{"formula": "Nb-Cu-Ga compound Nb6Cu4Ga3", "sg": "C2/m", "xc": "r²SCAN", "√⟨v_F²⟩ [10⁵ m/s]": 2.76}
{"formula": "Na3Sc(BO3)2", "sg": "P-3", "xc": "HSE06, on the structure from r²SCAN", "electronic contribution to the relative permittivity at the HSE06 level": 2.64}